Compound, System, Functional, Remark, ⁷¹Ga quadrupole coupling constant (C_Q) [MHz], Electric-field-gradient (EFG) asymmetry η
amorphous InGaZnO4 of low density (5.24 g/cm³), "Ga atom (neighbours O at 1.83, 1.89 and 1.90 Å; H at 1.61 Å; nearest metal Zn at 3.01 Å; 1.61 Å from the defect) at an O vacancy holding two H (charge 0; as two H on metals; the missing O was bonded to 1 In, 1 Ga and 1 Zn; nearest metals Ga at 1.7 Å, Zn at 1.8 Å, In at 2.7 Å, Zn at 2.8 Å and In at 3.5 Å)", HSE06 on r2SCAN geometries, such values missed their lab check; a learned potential made the glass, 15.4, 0.18